[r2SCAN+DMFT at 600 K, paramagnetic] Mg30NbVO32 [P4/mmm]: largest equal-time local moment along one axis in DMFT = 2.99 μ_B, largest PM-state long-lived site magnetic moment along one axis calculated with DMFT = 2.92 μ_B, computed energy gap of the paramagnetic state from dynamical mean-field theory = 2.83 eV
[DFT (r2SCAN)] ThNi2Al [P6_3/mmc]: formation enthalpy = -0.57 eV atom⁻¹
[PBEsol+DMFT at 600 K with a fixed double counting] Mn2Ir [Cmcm]: minimum of the magnetic-ion character at the VBM and at the CBM (DMFT, 0 if gapless or if the gap is set by a wide band) = 0.00 %
[r2SCAN+rVV10] FeIr5 [Cmmm]: magnetic moment per atom = 0.00 μ_B/atom